DFT results

r2SCAN meta-GGA predicts that the tetragonal NbNiAl2(1 1 0) surface in P4/mmm (t_film = 10.1 Å) has a density of states within about 0.2 eV of the Fermi level of 0.432 states/eV per atom.

HSE06 hybrid DFT predicts that C40 VSi2 in P6222 (remark: doubtful: it includes the strain energy of another functional's geometry) has a formation energy of -0.54 eV per atom. As measured, it has a formation enthalpy of -30 kcal/mol (298 K).